Simulation summary

| Compound | Space group | System | Theory | Remark | Result |
|---|---|---|---|---|---|
| Ga2Mg2S2Se3 | P-3m1, #164 | at T = 300 K | r2SCAN+rVV10 | - | median speed (heat carriers along the worst direction) 1.2 km/s; median lifetime (heat carriers along the worst direction) 51 ps |
| BaGe2Li | Pnma, #62 | - | r2SCAN + spin-orbit coupling | The undoped crystal's own electrons and holes change the coefficient by 10 μV/K or more up to 10²¹ per cm³ at 300 K, up to 10²¹ at 600 K and up to 10²¹ at 900 K, and the second set's often at heavier doping and lower temperature too. Those values hang on the overlap, and on giving electrons and holes the same relaxation time. r2SCAN can close a real gap. HSE06 gives these bands no gap | undoped Seebeck coefficient with scattering by density of states (300 K) 17 μV/K; undoped Seebeck coefficient with scattering by density of states (600 K) 20 μV/K; undoped Seebeck coefficient with scattering by density of states (900 K) 17 μV/K |
| ThCr2Si2-type BaPd2As2 | I4/mmm | - | r2SCAN | - | formation energy -0.8 eV/atom |
| SiS2-type beryllium bromide | - | - | r2SCAN and r2SCAN+rVV10 | - | static dielectric constant 4 |
| CK3O8V | Cm, #8 | holes | HSE06 + spin-orbit coupling | The holes are so heavy that they may hop rather than move in bands, which the calculation assumes | highest power factor over relaxation time (300 K) 2.6 ×10¹⁰ W/(m K² s); highest power factor over relaxation time (600 K) 1.6 ×10¹⁰ W/(m K² s); highest power factor over relaxation time (900 K) 1.5 ×10¹⁰ W/(m K² s) |
| Sr5Sn2P6 | Pbam | - | r2SCAN + spin-orbit coupling | The undoped crystal's own electrons and holes change the coefficient by 10 μV/K or more up to 10¹⁸ per cm³ at 600 K and up to 10¹⁹ at 900 K, and the second set's often at heavier doping and lower temperature too. Those values, of which some even have their sign reversed, hang on the gap, and on giving electrons and holes the same relaxation time. r2SCAN usually makes a gap too narrow. HSE06 gives these bands a gap of 1.02 eV | undoped Seebeck coefficient with scattering by density of states (600 K) -534 μV/K; undoped Seebeck coefficient with scattering by density of states (900 K) -358 μV/K |
| ordered Mg0.75Zn0.25O | Pmmm, #47 | - | r2SCAN | - | theoretical least direct gap 4.30 eV |
| Ag3AsF12 | P-1, #2 | - | r2SCAN | - | mean on site force constant (Ag) 283 N/m; mean on site force constant (As) 789 N/m; mean on site force constant (F) 143 N/m |